Calculated properties

crystal, space group, method, remark, result
CuNa2ClBr2, P3m1, RPBE+D3, -, atomic volume 23.4 Å3/atom
MgNi, Pm-3m, PET-MAD-S 1.6 (machine-learned potential), -, B0 86 GPa
CdZn4S5, R3m, PET-OMAD-S (machine-learned potential), -, B0 71 GPa
NbWMo2Se8, P-6m2, LDA, doubtful: it includes the strain energy of another functional's geometry, E_form -0.72 eV per atom